Simulation summary

Q: What does DFT-PBE give for a neutral N vacancy (site 2 of 2) in InGa3N4 (P63mc) (32-atom cell, from the pure elements)?
A: The formation energy is 2.5 eV.

Task: estimate the MACE-MPA-0+D3(BJ) (machine-learned potential) result for a neutral vacancy on the Zn sublattice (site 1 of 3) in cadmium zinc oxide (CdZn3O4) (P3m1) (relative to the pure elements, supercell of 32 atoms).
Answer: formation energy 5.0 eV

Task: estimate the DFT-PBEsol result for a neutral vacancy on the Ta sublattice (site 1 of 2) in titanium tungsten tantalum carbide (TiWTaC3) (Pm) (relative to the pure elements, supercell of 24 atoms) (remark: doubtful: it includes the strain energy of another functional's geometry).
Answer: formation energy 5.1 eV

Task: estimate the PBE+D3(BJ) result for neutral interstitial Ta in WTaS3Se (P3m1) (relative to the pure elements, supercell of 24 atoms).
Answer: formation energy -0.8 eV